First-principles data

At the SevenNet-0 (machine-learned potential) level, the (10-10) surface of Ca2PbF6 (P-3m1) (3.5 Å film) shows an E_surf of 0.42 J/m2.
At the r2SCAN level, the (10-10) surface of Zr2InC MAX phase (P6_3/mmc) (5.8 Å thick film) (remark: doubtful: it includes the strain energy of another functional's geometry) shows an E_surf of 2.13 J/m2.